Relaxed structures from a DFT study of interstitial B at the C core of the 90° Shockley partial in SiC (F-43m)

They can include metastable forms and reference structures, such as a clean host or a free molecule. Learned potentials proposed many of the starting structures, and made any amorphous part.

The defect in the perfect supercell (BC288Si288, net moment 1 μB), relaxed in r2SCAN:
577
Lattice="16.0065 -15.0911 0 16.0065 15.0911 0 0 0 12.3218" pbc="T T T"
C 16.007 -13.204 0.001
Si 17.785 -12.575 0
C 12.45 -10.689 0.001
C 17.784 -10.689 -0.001
Si 14.228 -10.059 0
C 8.893 -8.174 0.001
C 14.228 -8.174 -0.001
Si 10.672 -7.545 0
C 10.671 -5.658 0
Si 7.115 -5.03 0.001
Si 12.45 -5.03 -0.001
C 7.114 -3.143 0
C 12.45 -3.143 -0.001
C 23.119 -3.143 -0.001
C 28.457 -3.123 0
Si 3.559 -2.515 0.001
Si 8.893 -2.515 0
Si 14.228 -2.515 -0.001
C 3.556 -0.63 0.001
C 8.893 -0.627 -0.001
C 14.228 -0.627 -0.001
C 19.564 -0.629 -0.001
C 24.898 -0.624 0
C 30.235 -0.626 0.002
Si 0.003 0.004 -0.001
Si 5.336 -0.001 0
Si 10.671 -0.002 -0.001
Si 16.008 -0.002 -0.001
Si 21.34 0.003 0
Si 26.676 0.006 0.001
C 5.335 1.886 -0.001
C 10.671 1.891 -0.001
C 16.008 1.885 -0.001
C 21.343 1.887 0
C 26.678 1.888 0.002
Si 12.449 2.511 0.001
Si 17.788 2.513 0
Si 23.12 2.516 0.001
Si 28.456 2.519 0.001
C 12.449 4.422 0.002
C 17.787 4.401 0
C 23.122 4.402 0.001
Si 19.568 5.029 0
Si 24.9 5.032 0.001
C 19.566 6.916 0.001
Si 21.346 7.545 0.001
C 15.986 9.425 0.006
C 21.341 9.432 0.001
Si 17.788 10.063 0.006
C 17.781 11.945 0.002
C 10.736 9.383 0.116
Si 15.118 -12.573 1.541
C 15.117 -10.689 1.54
C 20.451 -10.69 1.538
Si 11.561 -10.059 1.541
Si 16.895 -10.06 1.539
C 11.561 -8.174 1.54
C 16.895 -8.174 1.539
C 22.229 -8.175 1.538
Si 8.005 -7.545 1.541
Si 13.339 -7.545 1.54
Si 18.671 -7.545 1.538
Si 23.993 -7.549 1.536
C 8.003 -5.659 1.541
C 13.339 -5.658 1.54
C 18.674 -5.659 1.538
C 23.987 -5.662 1.538
Si 9.783 -5.03 1.54
Si 15.117 -5.03 1.539
Si 20.446 -5.027 1.538
Si 25.683 -4.958 1.543
C 4.446 -3.144 1.541
C 9.782 -3.143 1.54
C 15.117 -3.143 1.539
C 20.451 -3.143 1.539
C 25.784 -3.122 1.541
Si 6.227 -2.514 1.54
Si 11.561 -2.516 1.539
Si 16.895 -2.515 1.539
Si 22.223 -2.51 1.54
Si 27.567 -2.495 1.541
C 0.884 -0.634 1.541
C 6.226 -0.627 1.54
C 11.561 -0.627 1.539
C 16.896 -0.629 1.539
C 22.231 -0.628 1.541
C 27.566 -0.625 1.543
Si 2.668 -0.001 1.541
Si 8.005 0 1.539
Si 13.339 -0.002 1.539
Si 18.674 0 1.54
Si 24.006 0.006 1.541
Si 29.347 0.006 1.543
C 2.666 1.885 1.54
C 8.006 1.894 1.538
C 13.339 1.891 1.539
C 18.676 1.886 1.54
C 24.01 1.888 1.542
C 29.345 1.888 1.541
Si 4.445 2.513 1.539
Si 9.785 2.512 1.54
Si 15.123 2.509 1.539
Si 20.454 2.515 1.541
Si 25.788 2.518 1.542
C 9.787 4.425 1.539
C 15.121 4.4 1.54
C 20.454 4.401 1.541
C 25.789 4.402 1.541
Si 6.218 5.026 1.539
Si 11.563 5.008 1.536
Si 16.905 5.024 1.542
Si 22.233 5.03 1.541
C 16.899 6.915 1.541
C 22.233 6.917 1.541
C 11.56 7.056 1.541
Si 13.442 7.469 1.543
Si 18.683 7.544 1.541
C 13.203 9.383 1.543
C 18.672 9.431 1.542
Si 15.144 10.07 1.542
Si 20.456 10.061 1.542
C 15.099 11.936 1.543
Si 16.9 12.573 1.543
B 11.555 8.79 1.556
C 10.735 9.385 2.97
C 16.007 -13.204 3.081
Si 17.785 -12.575 3.08
C 12.45 -10.689 3.081
C 17.785 -10.689 3.08
Si 14.228 -10.059 3.08
Si 19.561 -10.061 3.079
C 8.893 -8.174 3.081
C 14.228 -8.174 3.08
C 19.562 -8.174 3.078
Si 10.672 -7.545 3.081
Si 16.006 -7.545 3.079
Si 21.334 -7.546 3.08
C 10.671 -5.658 3.08
C 16.006 -5.658 3.079
C 21.339 -5.659 3.079
Si 7.115 -5.03 3.081
Si 12.45 -5.03 3.08
Si 17.783 -5.03 3.079
Si 23.102 -5.021 3.085
C 7.114 -3.143 3.08
C 12.45 -3.143 3.079
C 17.785 -3.144 3.079
C 23.118 -3.142 3.08
C 28.459 -3.122 3.085
Si 3.56 -2.515 3.082
Si 8.893 -2.515 3.08
Si 14.228 -2.515 3.079
Si 19.561 -2.513 3.08
Si 24.884 -2.499 3.089
C 3.556 -0.629 3.081
C 8.893 -0.627 3.079
C 14.228 -0.627 3.079
C 19.564 -0.628 3.08
C 24.899 -0.625 3.083
C 30.236 -0.624 3.083
Si 0.004 0.004 3.084
Si 5.336 -0.001 3.08
Si 10.672 -0.002 3.079
Si 16.008 -0.002 3.08
Si 21.34 0.002 3.082
Si 26.676 0.008 3.084
C 5.335 1.886 3.079
C 10.672 1.891 3.079
C 16.008 1.886 3.08
C 21.343 1.887 3.082
C 26.678 1.888 3.082
Si 7.112 2.511 3.08
Si 12.448 2.512 3.076
Si 17.788 2.513 3.081
Si 23.121 2.517 3.082
Si 28.456 2.518 3.082
C 7.11 4.4 3.078
C 12.448 4.424 3.075
C 17.788 4.401 3.082
C 23.121 4.402 3.082
Si 8.88 5.012 3.087
Si 14.243 5.014 3.084
Si 19.568 5.029 3.082
Si 24.9 5.032 3.082
C 8.873 6.908 3.082
C 14.244 6.908 3.097
C 19.566 6.916 3.082
Si 16.029 7.539 3.088
Si 21.346 7.545 3.082
C 15.988 9.427 3.079
C 21.342 9.432 3.081
Si 17.79 10.064 3.079
C 17.782 11.946 3.082
Si 14.241 12.594 3.089
Si 10.619 7.473 3.168
Si 12.499 10.134 3.174
Si 15.118 -12.574 4.622
C 15.117 -10.689 4.621
C 20.452 -10.689 4.619
Si 11.56 -10.059 4.622
Si 16.895 -10.06 4.62
C 11.561 -8.174 4.621
C 16.896 -8.174 4.62
C 22.227 -8.175 4.619
Si 23.993 -7.552 4.634
Si 8.005 -7.545 4.622
Si 13.339 -7.545 4.62
Si 18.672 -7.545 4.619
C 8.003 -5.659 4.621
C 13.339 -5.658 4.62
C 18.674 -5.659 4.619
C 24.026 -5.664 4.604
Si 9.782 -5.03 4.62
Si 15.117 -5.03 4.62
Si 20.448 -5.028 4.621
Si 25.78 -5.019 4.637
C 25.798 -3.154 4.607
C 4.446 -3.144 4.621
C 9.782 -3.143 4.62
C 15.117 -3.143 4.619
C 20.453 -3.144 4.62
Si 6.226 -2.516 4.621
Si 11.56 -2.516 4.62
Si 16.895 -2.515 4.62
Si 22.226 -2.51 4.622
Si 27.567 -2.498 4.637
C 0.89 -0.628 4.622
C 6.224 -0.629 4.62
C 11.56 -0.627 4.619
C 16.896 -0.629 4.62
C 22.231 -0.628 4.622
C 27.567 -0.624 4.623
Si 2.67 0.001 4.622
Si 8.003 -0.002 4.621
Si 13.339 0 4.618
Si 18.674 0 4.621
Si 24.007 0.004 4.625
Si 29.348 0.008 4.625
C 2.668 1.887 4.62
C 8.003 1.886 4.62
C 13.339 1.893 4.617
C 18.675 1.886 4.621
C 24.011 1.887 4.623
C 29.345 1.888 4.622
Si 4.445 2.514 4.621
Si 9.78 2.509 4.621
Si 15.121 2.51 4.621
Si 20.454 2.515 4.622
Si 25.788 2.519 4.623
C 9.781 4.401 4.62
C 15.12 4.4 4.623
C 20.454 4.401 4.622
C 25.789 4.403 4.622
Si 6.22 5.027 4.621
Si 11.558 5.011 4.633
Si 16.903 5.027 4.622
Si 22.233 5.031 4.622
C 11.568 6.908 4.638
C 16.901 6.915 4.625
C 22.232 6.917 4.622
Si 13.35 7.542 4.631
Si 18.682 7.544 4.624
C 13.352 9.429 4.64
C 18.669 9.431 4.62
Si 15.135 10.068 4.636
Si 20.454 10.062 4.62
C 15.119 11.949 4.624
Si 16.902 12.581 4.625
C 10.679 9.426 6.147
C 16.007 -13.204 6.162
Si 17.785 -12.575 6.161
C 12.45 -10.688 6.162
C 17.785 -10.689 6.16
Si 14.228 -10.059 6.161
Si 19.561 -10.061 6.16
C 8.893 -8.174 6.162
C 14.228 -8.173 6.16
C 19.563 -8.174 6.159
Si 10.671 -7.545 6.161
Si 16.006 -7.545 6.16
Si 21.337 -7.546 6.161
C 10.671 -5.658 6.161
C 16.007 -5.658 6.16
C 21.349 -5.66 6.155
Si 7.115 -5.03 6.161
Si 12.449 -5.03 6.16
Si 17.785 -5.029 6.16
Si 23.121 -5.028 6.162
C 7.114 -3.144 6.161
C 12.449 -3.143 6.16
C 17.785 -3.144 6.16
C 23.124 -3.146 6.159
C 28.458 -3.142 6.164
Si 3.56 -2.514 6.162
Si 8.893 -2.516 6.16
Si 14.227 -2.515 6.159
Si 19.561 -2.514 6.161
Si 24.897 -2.515 6.164
C 3.558 -0.628 6.161
C 8.893 -0.629 6.16
C 14.227 -0.626 6.159
C 19.564 -0.629 6.161
C 24.902 -0.634 6.16
C 30.235 -0.627 6.163
Si 0.003 0.004 6.162
Si 5.336 0 6.161
Si 10.671 -0.003 6.16
Si 16.007 -0.001 6.16
Si 21.341 0.002 6.162
Si 26.677 0.005 6.165
C 5.335 1.886 6.16
C 10.671 1.886 6.16
C 16.008 1.886 6.161
C 21.343 1.886 6.162
C 26.678 1.888 6.163
Si 7.112 2.512 6.161
Si 12.45 2.509 6.161
Si 17.787 2.514 6.162
Si 23.121 2.515 6.163
Si 28.456 2.519 6.162
C 7.113 4.401 6.16
C 12.453 4.399 6.162
C 17.787 4.401 6.162
C 23.122 4.401 6.163
Si 8.888 5.025 6.163
Si 14.232 5.025 6.164
Si 19.567 5.03 6.162
Si 24.9 5.032 6.162
C 8.892 6.915 6.16
C 14.23 6.916 6.162
C 19.566 6.917 6.163
Si 10.663 7.538 6.178
Si 16.014 7.545 6.163
Si 21.345 7.546 6.163
C 16.012 9.431 6.166
C 21.341 9.432 6.161
Si 12.455 10.072 6.175
Si 17.792 10.063 6.165
C 17.786 11.948 6.163
Si 14.233 12.583 6.168
Si 15.118 -12.573 7.702
C 15.117 -10.688 7.701
C 20.452 -10.689 7.699
Si 11.56 -10.059 7.702
Si 16.895 -10.06 7.7
C 11.56 -8.174 7.701
C 16.896 -8.173 7.7
C 22.23 -8.175 7.699
Si 8.005 -7.545 7.702
Si 13.339 -7.545 7.701
Si 18.672 -7.545 7.699
Si 24.003 -7.548 7.699
C 8.002 -5.659 7.702
C 13.339 -5.658 7.7
C 18.679 -5.659 7.699
C 24.014 -5.662 7.7
Si 9.782 -5.03 7.701
Si 15.116 -5.029 7.7
Si 20.455 -5.028 7.699
Si 25.78 -5.027 7.703
C 4.447 -3.144 7.702
C 9.781 -3.144 7.701
C 15.117 -3.142 7.7
C 20.455 -3.144 7.7
C 25.793 -3.147 7.702
Si 6.226 -2.515 7.701
Si 11.56 -2.516 7.7
Si 16.895 -2.515 7.7
Si 22.229 -2.514 7.701
Si 27.569 -2.506 7.702
C 0.89 -0.628 7.702
C 6.225 -0.629 7.701
C 11.56 -0.629 7.7
C 16.896 -0.629 7.7
C 22.233 -0.631 7.702
C 27.567 -0.627 7.703
Si 2.669 0.002 7.702
Si 8.003 -0.002 7.7
Si 13.339 -0.003 7.7
Si 18.674 0 7.701
Si 24.01 -0.002 7.702
Si 29.346 0.004 7.703
C 2.668 1.887 7.701
C 8.003 1.886 7.7
C 13.34 1.886 7.7
C 18.675 1.886 7.701
C 24.011 1.883 7.702
C 29.346 1.888 7.702
Si 4.446 2.515 7.7
Si 9.78 2.51 7.7
Si 15.12 2.512 7.7
Si 20.453 2.515 7.702
Si 25.788 2.517 7.703
C 9.782 4.4 7.7
C 15.119 4.401 7.701
C 20.454 4.402 7.702
C 25.789 4.402 7.702
Si 6.221 5.028 7.7
Si 11.56 5.023 7.699
Si 16.9 5.028 7.702
Si 22.233 5.031 7.702
C 11.563 6.915 7.7
C 16.897 6.916 7.702
C 22.233 6.917 7.702
Si 13.342 7.543 7.703
Si 18.68 7.546 7.702
C 13.341 9.431 7.702
C 18.677 9.432 7.703
Si 15.125 10.066 7.702
Si 20.456 10.061 7.703
C 15.119 11.948 7.704
Si 16.9 12.579 7.703
C 16.007 -13.204 9.242
Si 17.785 -12.575 9.241
C 12.45 -10.689 9.242
C 17.785 -10.689 9.241
Si 14.228 -10.059 9.241
Si 19.562 -10.06 9.239
C 8.893 -8.174 9.242
C 14.228 -8.174 9.241
C 19.562 -8.174 9.239
Si 10.672 -7.545 9.242
Si 16.006 -7.545 9.24
Si 21.336 -7.547 9.237
C 10.671 -5.659 9.241
C 16.007 -5.658 9.239
C 21.348 -5.66 9.242
Si 7.115 -5.03 9.243
Si 12.449 -5.03 9.241
Si 17.784 -5.03 9.239
Si 23.122 -5.026 9.237
C 7.114 -3.144 9.242
C 12.449 -3.143 9.241
C 17.785 -3.144 9.239
C 23.123 -3.146 9.243
C 28.458 -3.143 9.243
Si 3.56 -2.514 9.242
Si 8.892 -2.516 9.241
Si 14.227 -2.515 9.241
Si 19.562 -2.514 9.239
Si 24.896 -2.518 9.241
C 3.557 -0.629 9.242
C 8.892 -0.629 9.241
C 14.228 -0.627 9.241
C 19.564 -0.629 9.24
C 24.903 -0.635 9.246
C 30.235 -0.627 9.243
Si 0.002 0.003 9.242
Si 5.336 -0.001 9.241
Si 10.671 -0.003 9.24
Si 16.007 -0.002 9.241
Si 21.341 0.001 9.241
Si 26.678 0.006 9.241
C 5.335 1.886 9.241
C 10.671 1.885 9.24
C 16.007 1.886 9.241
C 21.343 1.886 9.242
C 26.677 1.887 9.243
Si 7.112 2.513 9.239
Si 12.449 2.509 9.239
Si 17.787 2.513 9.241
Si 23.121 2.516 9.242
Si 28.456 2.518 9.242
C 7.112 4.401 9.239
C 12.452 4.399 9.239
C 17.787 4.401 9.242
C 23.121 4.401 9.242
Si 8.887 5.023 9.237
Si 14.232 5.025 9.238
Si 19.567 5.03 9.242
Si 24.9 5.031 9.242
C 8.891 6.915 9.239
C 14.231 6.914 9.241
C 19.565 6.917 9.242
Si 10.665 7.54 9.224
Si 16.013 7.544 9.242
Si 21.345 7.545 9.242
C 16.009 9.431 9.241
C 21.341 9.432 9.244
Si 12.453 10.068 9.23
Si 17.791 10.063 9.241
C 17.786 11.947 9.243
Si 14.233 12.584 9.239
C 10.679 9.426 9.254
Si 15.118 -12.574 10.782
C 15.117 -10.689 10.782
C 20.452 -10.69 10.78
Si 11.56 -10.059 10.782
Si 16.895 -10.06 10.781
C 11.561 -8.174 10.782
C 16.895 -8.174 10.78
C 22.226 -8.175 10.778
Si 23.992 -7.552 10.768
Si 8.005 -7.545 10.782
Si 13.339 -7.545 10.781
Si 18.671 -7.545 10.779
C 8.003 -5.659 10.782
C 13.339 -5.658 10.781
C 18.674 -5.659 10.779
C 24.023 -5.664 10.794
Si 9.782 -5.03 10.782
Si 15.117 -5.03 10.78
Si 20.447 -5.028 10.778
Si 25.775 -5.019 10.757
C 25.797 -3.155 10.798
C 4.445 -3.144 10.783
C 9.782 -3.143 10.781
C 15.117 -3.143 10.78
C 20.452 -3.144 10.78
Si 6.225 -2.516 10.782
Si 11.56 -2.516 10.781
Si 16.895 -2.515 10.78
Si 22.225 -2.51 10.779
Si 27.566 -2.5 10.773
C 0.89 -0.628 10.783
C 6.224 -0.629 10.781
C 11.56 -0.627 10.781
C 16.896 -0.629 10.78
C 22.231 -0.628 10.781
C 27.567 -0.625 10.783
Si 2.669 0.001 10.781
Si 8.003 -0.002 10.78
Si 13.339 -0.001 10.781
Si 18.674 0 10.781
Si 24.006 0.004 10.781
Si 29.348 0.007 10.78
C 2.667 1.887 10.781
C 8.003 1.886 10.78
C 13.338 1.892 10.783
C 18.675 1.886 10.781
C 24.011 1.887 10.782
C 29.345 1.888 10.783
Si 4.445 2.514 10.78
Si 9.78 2.509 10.777
Si 15.121 2.509 10.781
Si 20.454 2.515 10.782
Si 25.788 2.518 10.782
C 9.78 4.4 10.778
C 15.12 4.399 10.779
C 20.454 4.401 10.782
C 25.789 4.402 10.783
Si 6.22 5.027 10.776
Si 11.557 5.012 10.77
Si 16.903 5.026 10.78
Si 22.233 5.03 10.782
C 11.567 6.908 10.762
C 16.9 6.915 10.78
C 22.232 6.917 10.783
Si 13.349 7.54 10.768
Si 18.681 7.544 10.783
C 13.349 9.426 10.766
C 18.668 9.431 10.786
Si 15.132 10.066 10.774
Si 20.454 10.061 10.784
C 15.118 11.948 10.782
Si 16.902 12.581 10.78
Si 10.617 7.47 12.234
Si 12.498 10.134 12.235
Si 19.561 -10.062 12.32
C 19.562 -8.174 12.32
Si 16.005 -7.545 12.321
Si 21.335 -7.545 12.317
C 16.007 -5.659 12.32
C 21.337 -5.659 12.318
Si 17.783 -5.029 12.32
Si 23.099 -5.024 12.314
C 17.785 -3.144 12.32
Si 19.56 -2.514 12.32
Si 24.886 -2.497 12.315
Si 7.111 2.51 12.319
C 7.111 4.4 12.32
Si 8.882 5.015 12.311
Si 14.242 5.012 12.318
C 8.871 6.908 12.316
C 14.242 6.907 12.307
Si 16.029 7.539 12.317
Si 14.239 12.591 12.319
